We ran GGA-PBEsol on neutral Pu on the Al site in Al₃Pu (Pm3̄m) (32-atom cell, Pu-rich) (remark: not the ground state) and found that its defect formation energy is -0.33 eV. We ran GGA-PBEsol on a neutral Al self-interstitial in Al₃As₅Ga₃P (P1) (24-atom cell, from the pure elements) (remark: doubtful) and found that its defect formation energy is 2.24 eV. When a neutral P self-interstitial in CsO₈P₂Ta (C2/m) (48-atom cell, from the pure elements) is calculated with r²SCAN, the defect formation energy is 3.18 eV. We ran HSE on a neutral O vacancy (site 1 of 3) in Mn₄O₈Sn (C2/m) (26-atom cell, from the pure elements) (remark: not the ground state) and found that its defect formation energy is 3.86 eV. When a neutral K vacancy (14-fold site) in K₂Li₂SSe (P4mm) (24-atom cell, from the pure elements) is calculated with HSE (remark: doubtful: it includes the strain energy of another functional's geometry), the defect formation energy is 3.16 eV. When neutral Te on the Se site in a sheet of In₂SeTe (36-atom cell, from the pure elements) is calculated with GGA-PBEsol, the defect formation energy is 0.33 eV. We ran HSE on neutral C on the Si site in CSiV₂ (P6₃/mmc) (32-atom cell, from the pure elements) (remark: doubtful: it includes the strain energy of another functional's geometry) and found that its defect formation energy is 3.33 eV. We ran PET-OMAD-S (machine-learned potential) on a neutral Au vacancy in La2Rh2Au (P4/mbm) (30-atom cell, from the pure elements) and found that its defect formation energy is 1.49 eV. When a neutral Mo-on-Ta antisite (next to 10 Mo and 4 Ta) in Ta3Mo5 (I4mm) (32-atom cell, Mo-rich) is calculated with HSE (remark: doubtful: it includes the strain energy of another functional's geometry), the defect formation energy is -0.40 eV. We ran GGA-PBEsol on a neutral Mo vacancy (site 2 of 2) in Mo₄W₃ (I4/mmm) (35-atom cell, Mo-rich) and found that its defect formation energy is 3.33 eV. We ran r²SCAN on neutral Co on the As site in AsBiCoO₅ (P1̄) (32-atom cell, from the pure elements) and found that its defect formation energy is 2.36 eV. When a neutral Fe vacancy in Fe₂GaTi (Fm3̄m) (32-atom cell, from the pure elements) is calculated with GGA-PBEsol, the defect formation energy is 1.33 eV. When a neutral N vacancy (next to 5 Ti and 1 V) in CN₂Ti₂V (I4mm) (30-atom cell, from the pure elements) is calculated with PET-OMAD-S (machine-learned potential), the defect formation energy is 2.65 eV. We ran r²SCAN on a neutral N interstitial in La2Pt4GeSi3 (P-4m2) (30-atom cell, from the pure elements) and found that its defect formation energy is 0.38 eV. When a neutral Au vacancy in NaAuGe (Imm2) (24-atom cell, from the pure elements) is calculated with r²SCAN, the defect formation energy is 1.33 eV. We ran GGA-PBEsol on a neutral Ba vacancy in Ba₂O₆SnZr (P4/mmm) (30-atom cell, from the pure elements) (remark: doubtful) and found that its defect formation energy is 9.08 eV. When a neutral Li vacancy in BaLi₃O₁₂Ta₄ (Im3̄) (40-atom cell, from the pure elements) is calculated with PET-MAD-S 1.6 (machine-learned potential), the defect formation energy is 1.12 eV. We ran SCAN+rVV10 on a neutral Au vacancy in AuNiSb (F4̄3m) (24-atom cell, from the pure elements) (remark: doubtful: it includes the strain energy of another functional's geometry) and found that its defect formation energy is 0.87 eV. When a neutral La vacancy in La₂MgSi₂ (P4/mbm) (30-atom cell, from the pure elements) is calculated with OFR2 (remark: doubtful: it includes the strain energy of another functional's geometry), the defect formation energy is 4.15 eV. When neutral Ge on the Sn site (next to 2 Ge and 2 Sn) in Ge₄SiSn₃ (Amm2) (32-atom cell, from the pure elements) is calculated with r²SCAN, the defect formation energy is -0.23 eV. When a neutral Sb self-interstitial in Al₅P₃Sb₂ (Imm2) (50-atom cell, from the pure elements) is calculated with HSE (remark: doubtful: it includes the strain energy of another functional's geometry), the defect formation energy is 4.14 eV. When a neutral Sc vacancy in OSc₂Zr (Cmmm) (36-atom cell, from the pure elements) is calculated with r2SCAN+rVV10, the defect formation energy is 2.49 eV. When a neutral Si vacancy (next to 8 Mo and 2 P) in Mo₁₀PSi₅ (C2) (32-atom cell, from the pure elements) is calculated with PET-OMat-S (machine-learned potential), the defect formation energy is 1.60 eV. When a neutral C vacancy (site 2 of 3) in C₃N₄Zr₇ (Cm) (42-atom cell, from the pure elements) is calculated with r²SCAN, the defect formation energy is 2.10 eV.